DFT results

Q: What does PBEsol+U give for TiO2 (P42/nmc, #137) (at a pressure of 8 GPa)?
A: The CBM effective mass is 0.82 mₑ.
Measurements on TiO2 (anatase, I41/amd) at ambient pressure find an electron mass of 1 m_e (approximate).